- KIn2CrF6 (potassium indium chromium fluoride) [Pnnm]: r2SCAN+U electron mass (along b) 1.1 m_e, electron mass (along a) 1.5 m_e, electron mass (along c) 1.5 m_e
- Mn4Rh2As3 (manganese rhodium arsenide) [Amm2]: r²SCAN mean Bader charge (Mn) 0.85 e, mean Bader charge (Rh) -0.49 e, mean Bader charge (As) -0.81 e
- Ce6Mg23P (cerium magnesium phosphide) [Fm-3m]: r²SCAN wavelength (dip in reflectance) 530 nm, reflectance (dip in reflectance) 58 %
- Er2Cu(SO4)2(TeO3)2 [P-1]: r²SCAN shear modulus 38.1 GPa, Young's modulus 94.8 GPa, Poisson ratio 0.24, density 5.69 g/cm³, hydrostatic bulk modulus 60.6 GPa, universal anisotropy index 0.64
- V10Mo intermetallic [C2/m]: r²SCAN states at the Fermi level 1.27 per eV per atom
- NdAlGe2O7 [P21/c]: r²SCAN electron mass (along b) 0.39 m_e, electron mass (at 10° from c) 0.41 m_e, electron mass (at 10° from the normal to the bc plane) 0.45 m_e
- CsTlBr2 (cesium thallium bromide) [R-3m]: r2SCAN+rVV10 nearest neighbours (Tl–Br) 3.35 Å, nearest neighbours (Cs–Br) 3.57 Å
- FeSn2O2Cl2 [C2/m]: HSE06 calculated least direct gap 2.99 eV, calculated band gap with spin-orbit coupling 2.79 eV
- Ca3La2 intermetallic [R-3m]: r²SCAN shear modulus 11.3 GPa, Young's modulus 28.6 GPa, Poisson ratio 0.26, density 3.17 g/cm³, hydrostatic bulk modulus 20.2 GPa, universal anisotropy index 2.6
- Cs3NdMo3O12 (cesium neodymium molybdenum oxide) [Pnma]: HSE06 (remark: 4f levels left out) calculated band gap 5.27 eV
- BaNdInO4 (barium neodymium indium oxide) [P21/c]: r²SCAN bulk over shear modulus 2.30, longitudinal sound speed 5.07 km/s, transverse sound speed 2.66 km/s, mean sound speed 2.98 km/s, Debye temperature 352 K, minimum lattice thermal conductivity 0.91 W/(m K)
- CuAu2GeTe4 [I-4]: r2SCAN+rVV10 resistivity times mean free path along worst axis 27.7 ×10⁻¹⁶ Ω m²